PBEsol on r²SCAN+rVV10 geometries predicts that Zr in place of Hf at the head-to-tail 90° domain wall on (011) in polar orthorhombic (Pca21) HfO2 (a twin that exchanges b and c, by the operation (a,c,b), charge 0, defect at (0, 0, 0) of the non-polar parent's cell, one defect per 74 Å² of wall, wall moving with oxygen staying in its cation tetrahedron) (remark: not checked against measurements) has a barrier for the wall to step through the defect (easier direction) of 0.071 eV, a barrier for the wall to step through the defect (harder direction) of 0.084 eV, a highest overall climb for the wall to pass the defect (easier direction) of 0.086 eV, a highest overall climb for the wall to pass the defect (harder direction) of 0.087 eV and a barrier for the same area of wall without the defect of 0.079 eV.
r²SCAN on r²SCAN+rVV10 geometries gives La substituting for Hf at the 180° domain wall on (010) in ferroelectric orthorhombic (Pca2_1) Hf0.5Zr0.5O2 (with the tetragonal pattern reversed and the polar layers in register, which is locally Pbca, cations ordered in planes that alternate along c, at +1% biaxial strain across the polar axis, charge -1, defect at (0, 0, 0) of the non-polar parent's cell, one defect per 53 Å² of wall, wall moving with oxygen crossing the cation plane) (remark: not checked against measurements; uncorrected for its images' field, which can attract the wall) a barrier for the wall to step through the defect (easier direction) of 0.841 eV, a barrier for the wall to step through the defect (harder direction) of 0.908 eV, a highest overall climb for the wall to pass the defect (easier direction) of 0.912 eV and a highest overall climb for the wall to pass the defect (harder direction) of 0.989 eV.